Simulation summary

Zr2IrPtGaAl (Amm2) | PET-OMAD-S (machine-learned potential) | mixing enthalpy with respect to P-6m2 Zr2Pt2GaAl and P-6m2 Zr2Ir2GaAl: -4.791 meV/atom
monoclinic As2Se3 (C2/m, #12), Re substitutional on As (ReAs) (6-fold site), 1 of 12 replaced | DFT (LDA) | total magnetization of the cell: 1.933 Bohr magnetons | largest on-site spin moment: 1.071 Bohr magnetons
monoclinic Hf9Se2S16 (C2/m, #12), pair arrangement: intermediate | SCAN+rVV10 (remark: doubtful: it includes the strain energy of another functional's geometry) | pair binding energy (negative = bound): -0.012 eV
Rh5Ge3 (Pbam), (100) surface, 5.4 Å film | r2SCAN+D3(BJ)-ATM | workfunction: 4.55 eV